DFT results

vdW-DF-C09 predicts that monoclinic Zr2Ti2CuAg intermetallic in Pm (remark: doubtful: it includes the strain energy of another functional's geometry) has a mixing energy relative to ZrTiAg and ZrTiCu in the I4mm structure of 24.78 meV/atom.